Computed values

r²SCAN+U run on Na2MnGeF6 [R3, #146] finished: electron occupation of the 3d subshell per manganese atom = 5.1, manganese 3d band centre (filled states only, valence band top at zero) = -2.35 eV, electron occupation of the 4s subshell per germanium atom = 1.8, germanium 4s band centre (filled states only, valence band top at zero) = -5.10 eV, electron occupation of the 4p subshell per germanium atom = 0.8, germanium 4p band centre (filled states only, valence band top at zero) = -5.45 eV
r2SCAN run on TiCuGeSi [P4/nmm, #129] finished: modulus of elasticity in shear = 86.4 GPa, Young's modulus of elasticity = 214 GPa, Poisson ratio = 0.24, volumetric mass density = 6.21 g/cm3, bulk modulus under hydrostatic loading = 134 GPa, universal anisotropy index A^U = 0.38
r²SCAN+rVV10 run on rubidium yttrium thorium sulfide Rb3Y2ThS6 [C2/m, #12] finished: unscreened Drude ħω_p = 2.13 eV, minimum unscreened ħω_p over polarizations = 1.77 eV, position of the lowest plasmon resonance = 0.94 eV, width of the transparent region above the plasmon frequency = 0.16 eV, opaque-surface solar absorptance α_sol = 82 %, VLT (10 nm film) = 94 %
r2SCAN run on lanthanum nickel phosphide LaNi2P4 [I4/mmm, #139] finished: electron occupation of the 3p subshell per phosphorus atom = 3.6, P 3p-band center vs. E_F (occupied states) = -5.10 eV